Computed values

Within binary-encounter-Bethe (BEB) theory on Hartree-Fock orbitals with an ωB97M-V threshold, gaseous CoBr(CO)2 (name: bromodicarbonylcobalt) (remark: not checked against measurements) is found to have a Maxwellian electron-impact ionization rate coefficient at Te = 2 eV of 4.3e-16 m³/s and a Maxwellian electron-impact ionization rate coefficient at Te = 3 eV of 3e-15 m³/s.
gaseous Ge(OEt) (name: ethoxogermanium) was studied in binary-encounter-Bethe (BEB) theory on G0W0 levels//ωB97X-D3(BJ) (remark: not checked against measurements), where its Maxwellian electron-impact ionization rate coefficient at Te = 2 eV equals 9e-16 m³/s, its Maxwellian electron-impact ionization rate coefficient at Te = 3 eV equals 4.6e-15 m³/s, its Maxwellian electron-impact ionization rate coefficient at Te = 5 eV equals 2.1e-14 m³/s and its Maxwellian electron-impact ionization rate coefficient at Te = 10 eV equals 9.2e-14 m³/s.
Within binary-encounter-Bethe (BEB) theory on G0W0 levels//ωB97X-D3(BJ), gaseous COI2 (name: diiodooxocarbon) (remark: not checked against measurements) is found to have a Maxwellian electron-impact ionization rate coefficient at Te = 2 eV of 5.7e-16 m³/s, a Maxwellian electron-impact ionization rate coefficient at Te = 3 eV of 4.3e-15 m³/s, a Maxwellian electron-impact ionization rate coefficient at Te = 5 eV of 2.5e-14 m³/s and a Maxwellian electron-impact ionization rate coefficient at Te = 10 eV of 1.1e-13 m³/s.
gaseous Y(NH2)(NEtMe)2 (name: amidobis(ethylmethylamido)yttrium) was studied in binary-encounter-Bethe (BEB) theory on G0W0 levels//ωB97X-D3(BJ) (remark: not checked against measurements), where its Maxwellian electron-impact ionization rate coefficient at Te = 2 eV equals 1.6e-15 m³/s, its Maxwellian electron-impact ionization rate coefficient at Te = 3 eV equals 9.8e-15 m³/s, its Maxwellian electron-impact ionization rate coefficient at Te = 5 eV equals 5.2e-14 m³/s and its Maxwellian electron-impact ionization rate coefficient at Te = 10 eV equals 2.4e-13 m³/s.